{"compound": "ReSSe", "system": "sheet", "method": "PBE", "mean distance to the closest neighbouring atom [Å]": 2.452, "thickness t measured between outermost atomic centres [Å]": 3.420, "a [Å]": 3.134, "⟨d⟩ from the Re site to its 6 NNs [Å]": 2.493}
{"compound": "orthorhombic Co₂PtNi", "space_group": "Cmmm", "system": "using the Co₂PtPd cell parameters", "method": "PBE", "mean distance to the closest neighbouring atom [Å]": 2.658, "⟨d⟩ from the Ni site to its 12 NNs [Å]": 2.665}
{"compound": "ZrWSn2Se4S4", "space_group": "C2/m", "system": "+1.5% biaxial strain in the (100) plane, other dimensions held", "method": "r²SCAN", "mean distance to the closest neighbouring atom [Å]": 2.543, "minimum distance from Zr to its nearest neighbors [Å]": 2.605, "distance from Zr to its farthest first-shell neighbor [Å]": 2.702}
{"compound": "Ti₅Al₂C₃ MAX phase", "system": "ε = +1% along [0001], all other strain components zero", "method": "PBE", "mean distance to the closest neighbouring atom [Å]": 2.269, "minimum distance from C to its nearest neighbors [Å]": 2.078, "distance from C to its farthest first-shell neighbor [Å]": 2.201}
{"compound": "YSc2InN4", "space_group": "I4/mmm", "system": "-4.5% uniaxial strain along [110], other dimensions held", "method": "PBE", "mean distance to the closest neighbouring atom [Å]": 2.293, "minimum distance from In to its nearest neighbors [Å]": 2.293, "distance from In to its farthest first-shell neighbor [Å]": 2.336}
{"compound": "CdMnTe2", "space_group": "P4/mmm", "system": "on the lattice of CdZnTe2", "method": "PBEsol", "mean distance to the closest neighbouring atom [Å]": 2.917, "⟨d⟩ from the Mn site to its 6 NNs [Å]": 2.917}
{"compound": "Zr4CP4", "space_group": "I4/mmm", "system": "+1.5% biaxial strain in the (001) plane, other dimensions held", "method": "PBEsol", "mean distance to the closest neighbouring atom [Å]": 2.465, "minimum distance from Zr to its nearest neighbors [Å]": 2.327, "distance from Zr to its farthest first-shell neighbor [Å]": 2.553}
{"compound": "trigonal In₄TeSe₂S", "space_group": "P3m1", "method": "PBE+D3(BJ)", "mean distance to the closest neighbouring atom [Å]": 2.680, "a [Å]": 4.071, "lattice parameter c [Å]": 16.77, "⟨d⟩ from the In site to its 4 NNs [Å]": 2.710}
{"compound": "GaS", "system": "sheet, uniaxial strain of +1% in the sheet plane, transverse to the shortest primitive vector, no Poisson relaxation", "method": "PBE", "mean distance to the closest neighbouring atom [Å]": 2.375, "thickness t measured between outermost atomic centres [Å]": 4.653, "minimum distance from Ga to its nearest neighbors [Å]": 2.375, "distance from Ga to its farthest first-shell neighbor [Å]": 2.480}
{"compound": "tetragonal Ti₂Ru₄IrAl₃", "space_group": "P4mm", "system": "-2.4% biaxial strain in (001), no Poisson relaxation", "method": "PBEsol", "mean distance to the closest neighbouring atom [Å]": 2.545, "minimum distance from Ru to its nearest neighbors [Å]": 2.520, "distance from Ru to its farthest first-shell neighbor [Å]": 2.581}
{"compound": "rhombohedral ZnS", "space_group": "R3m", "system": "+1.5% [112̄0]/[0001] shear strain", "method": "PBE", "mean distance to the closest neighbouring atom [Å]": 2.355, "minimum distance from S to its nearest neighbors [Å]": 2.354, "distance from S to its farthest first-shell neighbor [Å]": 2.363}
{"compound": "orthorhombic BiVSe₄", "space_group": "Cmmm", "system": "using the BiNbSe₄ cell parameters", "method": "PBEsol", "mean distance to the closest neighbouring atom [Å]": 2.551, "⟨d⟩ from the V site to its 6 NNs [Å]": 2.488}